Calculated properties

* LiNbO3-type zinc metagermanate, Te_Zn defect, 1 in every 8 substituted: SOGGA (remark: doubtful: it includes the strain energy of another functional's geometry) energy of substitution 4.78 eV
* ilmenite-type magnesium metagermanate in R-3, Sn_Mg defect, 1 in every 8 substituted: rev-vdW-DF2 (remark: doubtful: it includes the strain energy of another functional's geometry) energy of substitution 5.83 eV
* fluorite-type AuIn₂, Ti_In defect, 1 in every 16 substituted: vdW-DF-C09 (remark: doubtful: it includes the strain energy of another functional's geometry) energy of substitution 0.45 eV
* triclinic Sn₃Si₅C₆Ge₂ in P1, Pb_Si defect (site 5 of 5), 1 in every 10 substituted: PET-MAD-S 1.6 (machine-learned potential) (remark: doubtful: the cells may differ in a second way, such as a distortion that only some of them made, so their differences needn't come from the stated change) energy of substitution 2.10 eV
* hexagonal WSi2 in P6222, Te substituting for W, 1 in 9: optPBE-vdW energy of substitution 6.10 eV
* Hf5Zr2C3N4 in Cm, Sn substituting for Zr (next to 3 C and 3 N), 1 in 6: r2SCAN meta-GGA energy of substitution 6.16 eV
* hexagonal LaIr₃Pt₂ in P6/mmm, K_La defect, 1 in every 6 substituted: DFT (PBEsol) (remark: doubtful) energy of substitution 4.77 eV
* monoclinic Ga₅AlNP₅ in Pm, In_Ga defect (site 4 of 5), 1 in every 10 substituted: AM05 (remark: doubtful: it includes the strain energy of another functional's geometry) energy of substitution 0.61 eV
* monoclinic Ba₃Ga₂Si₄ in C2/m, Cu_Ga defect, 1 in every 6 substituted: HSE06 hybrid DFT (remark: doubtful: it includes the strain energy of another functional's geometry) energy of substitution -0.15 eV
* ScRhGa5 in P4/mmm, Au substituting for Rh, 1 in 4: MACE-MPA-0 (machine-learned potential) energy of substitution 1.69 eV
* cubic La₄PoTe₃ in Pm-3m, Sn_Po defect, 1 in every 4 substituted: HSE06 hybrid DFT (remark: doubtful) energy of substitution 0.60 eV
* cubic V₃Ga₂C in P4₁32, Al_Ga defect, 1 in every 8 substituted: SevenNet-0+D3(BJ) (machine-learned potential) energy of substitution -0.14 eV
* hexagonal CaMg₆La in P-6m2, Ag_Mg defect (site 1 of 2), 1 in every 36 substituted: PET-MAD-S 1.6 (machine-learned potential) energy of substitution -0.24 eV
* CaYZn10 in Pmmm, Li substituting for Zn (site 2 of 5), 1 in 20: SevenNet-l3i5 (machine-learned potential) energy of substitution -0.07 eV
* ZrAgAl in P63/mmc, Zn substituting for Al, 1 in 12: HSE06 hybrid DFT energy of substitution 0.50 eV
* Cu2GaAlSe4 in I-42m, Zn substituting for Al, 1 in 5: HSE06 hybrid DFT (remark: doubtful: it includes the strain energy of another functional's geometry) energy of substitution 1.32 eV